First-principles data

tetragonal LiZnSc4Ni2 [P4/mmm, No. 123] by GAM -> density of states within about 0.4 eV of the Fermi energy 0.896 states/eV per atom, mixing energy relative to LiSc2Ni and ZnSc2Ni in the P4/mmm structure 0.074 meV per atom
K2AgCuF6 [I4/mmm], neutral K vacancy, 30-atom cell by HISS (remark: doubtful: the cells may differ in a second way, such as a distortion that only some of them made, so their differences needn't come from the stated change) -> density of states within about 0.4 eV of the Fermi energy 0.141 states/eV per atom
AuCu4 [Immm], neutral Au-on-Cu antisite (next to 1 Au and 11 Cu), 35-atom cell, Cu-rich by optB88-vdW (remark: doubtful: it includes the strain energy of another functional's geometry) -> energy of formation 0.19 eV
monoclinic Lu2GeSiO7 [Cm, No. 8] by HSE06 -> computed largest energy gap near the Fermi level 6.145 eV, computed E_gap (HOMO-LUMO) 6.145 eV
fluorite-type purple plague, Nb_{Au}, substituted fraction x = 1/8 by HSE06 -> substitution energy E_sub 3.08 eV
hexagonal TaAg2 [P6/mmm, No. 191] by PBEsol -> density of states within about 0.4 eV of the Fermi energy 0.352 states/eV per atom
Ti5MoCu2 [I4/mmm], (100) surface, 8.9 Å film by r2SCAN -> computed band gap 0.00 eV
orthorhombic NbTi5Si6 [Immm, No. 71], Al_{Si} (site 1 of 3), substituted fraction x = 1/12 by HSE12 -> density of states within about 0.4 eV of the Fermi energy 0.359 states/eV per atom